fluorinated monoclinic HfO2(-111), with 18.3 F per nm², surface Hf atom (bonded to 4 F and O, and to 2 O of the adsorbate; 0.3 Å above the adsorbate-free surface's top heavy atom) beside intact adsorbed Si(OEt)4, coverage 0.76 per nm² by r2SCAN ΔSCF on r2SCAN+rVV10 geometries (remark: its lab check passed, but had no case like this; the surface is metastable, as it has a lower form; a bond of the surface opens; less sure for a transition metal in a compound) => Hf 4f7/2 CLS relative to the substrate component 0.85 eV, Hf 4f7/2 initial-state shift vs. the substrate line 0.16 eV, final-state contribution to the Hf 4f7/2 core-level shift relative to the substrate peak 0.69 eV